Calculated properties

Calculations on a two-dimensional structure of Pt3S2Se4 with WC (remark: doubtful: it includes the strain energy of another functional's geometry) yield a formation energy of -0.38 eV atom⁻¹.
With PET-OMat-S+D3(BJ) (machine-learned potential), we obtain for a sheet of InGa2Se3 (Cm) (1 layer) a formation energy of -0.46 eV atom⁻¹.